Computed values

At the rev-vdW-DF2 level, Ta2MnS2Se4 (P3m1) (FM state) shows a formation energy per atom of -0.68 eV atom⁻¹. According to BEEF-vdW, AgNi8In3 (R3m) (remark: doubtful: it includes the strain energy of another functional's geometry) has a formation energy per atom of 0.02 eV atom⁻¹. According to r2SCAN+D3(BJ), Ga3B5N6As2 (Pmm2) has a formation energy per atom of -0.06 eV atom⁻¹. According to MS-PBEl, FePbGe (Pbcm) (remark: doubtful: it includes the strain energy of another functional's geometry) has a formation energy per atom of 0.15 eV atom⁻¹. At the r2SCAN level, CuGaO2 (C2) (C2 site ordering) (remark: doubtful: it includes the strain energy of another functional's geometry) shows a formation energy per atom of -1.29 eV atom⁻¹. At the PET-OMat-S (machine-learned potential) level, In4Ga3N2As5 (R3m) shows a formation energy per atom of -0.02 eV atom⁻¹. At the LDA level, CuIn3P2Te2 (P-4m2) shows a formation energy per atom of -0.15 eV atom⁻¹. At the PBEsol+D3(BJ) level, GaTeS (P21/c) (remark: doubtful: it includes the strain energy of another functional's geometry) shows a formation energy per atom of -0.42 eV atom⁻¹. According to PBEsol, BaSrTiSe4 (P21/m) has a formation energy per atom of -1.64 eV atom⁻¹. At the PBEsol level, TiPdSi2 (Pmmm) shows a formation energy per atom of -0.61 eV atom⁻¹. According to SevenNet-l3i5 (machine-learned potential), Ga7As4Sb3 (R3) has a formation energy per atom of -0.24 eV atom⁻¹. According to PBEsol, PdTa2O6 (P42/mnm) has a formation energy per atom of -2.24 eV atom⁻¹.